Computed values

compound  symmetry  system  functional  remark  result
half-Heusler TiIrAs  -  at p = 8 GPa  PET-OMAD-S (machine-learned potential)  without LO-TO splitting  highest-frequency Γ mode without LO–TO splitting 268 cm⁻¹
In3As2Sb  Pmn21, #31  -  HSE  -  calculated bandgap 0.0 eV